Simulation summary

K7NbAs4 (space group Pmn21), neutral K vacancy (9-fold site), 24-atom cell by MS1 -> total magnetization of the cell 0.999 μB, highest spin moment of any atom 0.172 μB
CaZnPb, (10-10) film, roughly 12 Å in thickness, outermost Zn sites occupied by In by DFT-PBEsol -> work function 4.40 eV
FeRhCo₂N (space group #10), phosphorus-on-nitrogen substitution, 1 out of 6 by PET-OMat-S (machine-learned potential) -> ΔE_sub 0.77 eV
Hf7TiC6N2 (space group Cm), neutral C-on-N antisite (site 2 of 2), 32-atom cell by WC -> density of states within about 0.4 eV of the Fermi energy 0.151 states/eV per atom
wolframite-type scandium tantalate (space group #13), nickel-on-tantalum substitution, 1 out of 4 by r2SCAN+rVV10 -> calculated widest DOS gap near the Fermi level E_F 2.368 eV, calculated E_LUMO − E_HOMO 0.000 eV
Ba₂VS₄ (space group #139), iron-on-vanadium substitution, 1 out of 5 by DFT-HSE06 -> density of states within about 0.4 eV of the Fermi energy 0.331 states/eV per atom, near-E_F spin polarization 29.07 %, total magnetization of the cell 8.094 μB, highest spin moment of any atom 3.944 μB
HfZr2TiTe8 (space group P2/m), Br substituting for Te (next to 1 Ti and 2 Zr), 1 in 16 by HSE06+D3(BJ) -> density of states within about 0.4 eV of the Fermi energy 0.282 states/eV per atom
TiVCSi (space group #25) by DFT-HSE06 -> density of states within about 0.4 eV of the Fermi energy 0.424 states/eV per atom
AuAsS₄ (space group #2), neutral gold on the sulfur site (site 3 of 4), relative to the pure elements, supercell of 36 atoms by MACE-MPA-0 (machine-learned potential) (remark: doubtful: it includes the strain energy of another functional's geometry) -> formation energy E_f 0.25 eV
SrMgCu₂Ga₂ (space group #164) by PET-MAD-S 1.6 (machine-learned potential) -> V/N 19.4 Å^3/atom
Mg4CdZn3O8 (space group P3m1), neutral O vacancy (site 2 of 8), 48-atom cell, from the pure elements by r2SCAN+D3(BJ) -> formation energy E_f 5.14 eV
Sc2PBi (space group R-3m), La substituting for Sc, 1 in 14 by DFT-r2SCAN -> density of states within about 0.4 eV of the Fermi energy 0.347 states/eV per atom